Computed values

PBEsol (partly with r2SCAN force constants) + T-matrix and Boltzmann transport predicts that the Bi$_\text{Si}$ defect in β-silicon nitride (orientationally averaged, 1×10²⁰ cm⁻³ defects in the -1 charge state, Bi displaced on relaxation into an interstitial–vacancy-like pair, without phonon–carrier scattering) (remark: the same calculation in r2SCAN missed its lab check on dopants that give free carriers; the defect's scattering is probably a little low; this method makes the pure crystal's conductivity far too high) has a lattice thermal conductivity at 300 K (free paths limited by boundaries to 20 nm) of 14.6 W/(m K), a lattice thermal conductivity at 300 K (free paths limited by boundaries to 100 nm) of 24.0 W/(m K) and a lattice thermal conductivity at 300 K (free paths limited by boundaries to 1000 nm) of 32.4 W/(m K).